* Si: the Si(001) surface with 1 Cl, 1 Ge and 3 H added, structure a3fd1e: PBEsol energy referenced to the starting point -3.58 eV